First-principles data

DFT (LDA) run on Al3AsP2 (space group I-4m2) finished: compression modulus = 85 GPa
DFT-PBEsol run on InN (space group F-43m) finished: compression modulus = 133 GPa; vs measured: InN (wurtzite, P63mc): bulk modulus = 126 GPa
MACE-MPA-0 (machine-learned potential) run on B4Co3Fe5 (space group Cm) finished: compression modulus = 239 GPa
DFT-PBEsol run on B4CeCo6Y (space group P6/mmm) finished: compression modulus = 228 GPa
PET-OMAD-S (machine-learned potential) run on Al2In4N5P (space group Cm) finished: compression modulus = 128 GPa
SevenNet-l3i5+D3(BJ) (machine-learned potential) run on Cd3Hg4S4Se3 (space group R3m) finished: compression modulus = 53 GPa
MACE-MPA-0 (machine-learned potential) run on NTi, in the ZrN lattice finished: compression modulus = 93 GPa; vs measured: unstrained NTi (rock-salt, Fm-3m): bulk modulus = 318 GPa
PBEsol+D3(BJ) run on Se (space group P3_121) finished: compression modulus = 43 GPa; vs measured: bulk modulus = 9.1 GPa (hexagonal, 298 K)